DFT results

## organosilicate glass (SiCOH) with one methyl group to each Si (modelled as Si22C22O33H66), reaction Si-CH3 + H2O → Si-OH + CH4 of one molecule with one Si-CH3 bond, lowest found in a search over such bonds
r2SCAN+rVV10 results
remark: this method missed its lab check on reaction energies; the glass is a bond-switching model
ΔE_rxn (vs. free molecule + empty glass, by-product removed to the gas phase, negative = favourable): -1.42 eV

## reaction SiH2OCH3* → SiHOCH3* + H* on Si-terminated ZrSi2(021) (axes c < a < b)
RPBE//rev-vdW-DF2 results
remark: not checked against measurements
reaction energy with each species adsorbed separately: 0.00 eV

## bare Ru(0001), reaction RuO4 → RuO3* + O* at a full inhibitor layer of trimethoxy(propyl)silane (bound by Si(nPr)(OMe)3 → SiC6H15O3* + ½ H2; 1.9 per nm²), less one molecule per cell,, 1.57 nm² cell
r2SCAN+rVV10 results
remark: not checked against measurements
adsorbed-product state energy with respect to the isolated reactants: -5.89 eV

## α-quartz SiO2(10-10) with 7.6 vicinal silanols per nm², reaction O-H* + SiMe3(NMe2) → O-SiMe3* + HNMe2 (first ligand exchange), 1.31 nm² cell
r2SCAN+rVV10 results
remark: not checked against measurements; other bonds change too
E(separated products) − E(separated reactants): -0.79 eV
reaction energy from separated reactants to adsorbed products, before desorption: -1.82 eV
desorption energy E_des (gaseous product): 1.03 eV

## a-Si2N2O (NH2: 1.7 nm⁻², OH: 3.4 nm⁻², NH: 3.4 nm⁻²), reaction Ge2H6 → Ge2H5* + H* (with the H going to the surface's N or O, opening one of the surface's Si-N bonds), lateral cell area: 1.18 nm²
optB88-vdW//r2SCAN+rVV10 results
remark: not checked against measurements; its edge-sharing tetrahedra may be unusually reactive; one patch of a glass that a learned potential made; the slab has a lower form
adsorbed-product state energy with respect to the isolated reactants: -0.18 eV

## H-terminated Si(001)-(2×1) stepped surface whose SB step edges are rebonded, reaction H* + H* → H2(g) (recombinative desorption) at the two atoms of the upper terrace's last dimer (Si-H and Si-H), 4.73 nm² slab cell
HSE06-D3(BJ)//r2SCAN+rVV10 with a CCSD(T) cluster correction results
remark: not checked against measurements; a bare dimer is flat rather than buckled in some state
surface reaction energy excluding product desorption: 1.99 eV

## elementary step SiF2I2* → SiFI2* + F* on the Si-terminated (011) surface of PtSi (axes b < a < c)
r2SCAN+rVV10//rev-vdW-DF2 results
remark: not checked against measurements
reaction energy with each species adsorbed separately: -1.55 eV

## splitting of chemisorbed MoOI2 into adsorbed MoOI and an iodine adatom on Si-terminated Mo3Si(110)
r2SCAN+rVV10//rev-vdW-DF2 results
remark: this method puts whole depositions too far uphill
reaction energy with each species adsorbed separately: 0.28 eV

## *SiH2Cl → *SiHCl + *H over Rh(211)
r2SCAN+rVV10//rev-vdW-DF2 results
remark: not checked against measurements; a bond is so stretched that an adsorbate may be little more than its pieces; the slab's lower magnetic state isn't used
reaction energy with each species adsorbed separately: -0.62 eV

## SiI4* → SiI3* + I* on the Si-terminated C54-TiSi2(111) surface
RPBE//rev-vdW-DF2 results
remark: not checked against measurements
reaction energy with each species adsorbed separately: -1.01 eV

## bond scission step Si(CH3)(OC(CF3)(CHC(CF3)(O)))(a) → SiOC(CF3)(CHC(CF3)(O))(a) + CH3(a) on the Ir(111) facet
RPBE//rev-vdW-DF2 results
remark: not checked against measurements
reaction energy with each species adsorbed separately: 0.71 eV

## reaction C6H6* → CHCHCHCHCHCH* on Mo(110)
optB88-vdW//rev-vdW-DF2 results
remark: not checked against measurements
reaction energy with each species adsorbed separately: -0.09 eV

## a-Si3N4 surface bearing 4.3 NH2 groups and 4.3 NH groups per nm², reaction N-H* + Ru(tmm)(CO)3 → N-Ru(CO)3(tmm·H)* (Ru(tmm)(CO)3 = tricarbonyl(trimethylenemethane)ruthenium) at a full inhibitor layer of butanoic acid (bound by nPrCOOH + NH2* → C4H7O2* + NH3; 4.3 per nm²), less one molecule per cell,, lateral cell area: 1.16 nm²
optB88-vdW//r2SCAN+rVV10 results
remark: not checked against measurements; its edge-sharing tetrahedra may be unusually reactive; one patch of a glass that a learned potential made; the slab has a lower form
adsorbed-product state energy with respect to the isolated reactants: 1.21 eV

## bare W(110), reaction MoCl5 → MoCl4* + Cl* at a full inhibitor layer of C6H6 (bound by C6H6 → C6H5* + ½ H2; 2.7 per nm²), less one molecule per cell,, 1.48 nm² cell
r2SCAN+rVV10 results
remark: not checked against measurements
adsorbed-product state energy with respect to the isolated reactants: -5.90 eV

## the reaction SiCl2I2* → SiCl2I* + I* on Si-terminated hexagonal MoSi2(10-11)
optB88-vdW//rev-vdW-DF2 results
remark: not checked against measurements; the surface itself rearranges
reaction energy with each species adsorbed separately: -1.28 eV

## hydroxylated m-ZrO2(-111) with 4.5 bridging OH groups per nm², reaction O-H* + O-Hf(NMe2)3* → (O)2Hf(NMe2)2* + HNMe2 (later ligand exchange; following O-H* + Hf(NMe2)4 → O-Hf(NMe2)3* + HNMe2; the grafted Hf is bonded to two O of the surface), 1.33 nm² slab cell
ωB97M-V//r2SCAN+rVV10 results
remark: not checked against measurements
reaction energy to the separated products at the best site found: 1.05 eV

## splitting of surface-bound CH3OH into surface-bound CH3O and one hydrogen adatom on the nickel/silicon-terminated (010) face of NiSi (b the shortest axis, c the longest)
optB88-vdW//rev-vdW-DF2 results
remark: not checked against measurements
reaction energy with each species adsorbed separately: -1.02 eV

## bare TiN(100), reaction SiMe(NMe2)3 → SiMe(NMe2)2* + NMe2* (SiMe(NMe2)3 = tris(dimethylamino)(methyl)silane), 1.16 nm² cell
rev-vdW-DF2//r2SCAN+rVV10 results
remark: not checked against measurements
adsorbed-product state energy with respect to the isolated reactants: -0.88 eV

## the reaction SiBr2Cl* → SiBrCl* + Br* on Si-terminated TiSi(210) (axes b < c < a)
r2SCAN+rVV10//rev-vdW-DF2 results
remark: not checked against measurements
reaction energy with each species adsorbed separately: -0.08 eV

## clean Si(001)-2×1, strained by −3.0% in its plane, with its top layer of Bi, reaction 2 Bi (top layer) → Bi2(g) + a dimer vacancy (desorption of a group V dimer) at the two atoms of one dimer (bare Bi and bare Bi), 2.22 nm² slab cell
r2SCAN+rVV10 results
remark: not checked against measurements; for the first to leave a perfect terrace
reaction energy including product desorption: 2.36 eV

## TaN(10-11) surface reaction TaNI4* → TaNI3* + I* (ε phase, N-terminated slab)
RPBE//rev-vdW-DF2 results
remark: this method puts whole depositions too far uphill
reaction energy with each species adsorbed separately: -1.16 eV

## reaction AlH(Cp)* → Al(Cp)* + H* on Al/Co-terminated CoAl(110)
r2SCAN+rVV10//rev-vdW-DF2 results
remark: this method puts whole depositions too far uphill; the slab's lower magnetic state isn't used
reaction energy with each species adsorbed separately: -0.24 eV

## *CHCO → *CHC + *O over Ni(111)
RPBE//rev-vdW-DF2 results
remark: not checked against measurements
reaction energy with each species adsorbed separately: 0.10 eV

## reaction RuCl4* + AlH2* → AlH2Cl* + RuCl3* on the Al-terminated RuAl(100) surface
r2SCAN+rVV10//rev-vdW-DF2 results
remark: this method puts whole depositions too far uphill; a bond is so stretched that an adsorbate may be little more than its pieces
reaction energy with each species adsorbed separately: -0.48 eV

## the reaction CH3CH2CHC* → CH3CHCHC* + H* on Al/Ni-terminated NiAl(110)
rev-vdW-DF2 results
remark: not checked against measurements
reaction energy with each species adsorbed separately: 0.37 eV

## formation of Al(N(CH3)2)2F* and RhF5* from Al(N(CH3)2)2* and RhF6* on the Al/Rh termination of RhAl(110)
rev-vdW-DF2 results
remark: this method puts whole depositions too far uphill
reaction energy with each species adsorbed separately: -4.14 eV